rhombohedral germanium diiodide (#166), freestanding sheet, layer number N = 1 by rVV10 => hole effective mass mh* harmonically averaged over directions 0.886 m_0
orthorhombic RbAuSe (#63), (100) surface, 13.5 Å thick by r²SCAN => CBM depth below vacuum 2.32 eV
BaAg2Al2 (I4/mmm), (100) surface, 4.4 Å film by r²SCAN => DOS within ~0.2 eV of EF 0.592 states/eV per atom
trigonal HfTaSe3Te (#156), Sb_Te, 1 in every 4 substituted by HSE06+D3(BJ) => DOS within ~0.4 eV of EF 0.302 states/eV per atom